DFT results

| Crystal | Space group | Theory | Remark | Enthalpy of formation [eV atom⁻¹] |
|---|---|---|---|---|
| triclinic CsZnInBr$_5$Cl | P1 | LDA | doubtful: it includes the strain energy of another functional's geometry | -1.33 |
| Li2RbSb | R-3m | HSE06 | - | -0.64 |